Calculated properties

[HSEsol] W6SiAs (Pm-3, #200): average volume per atom = 14.7 Å3/atom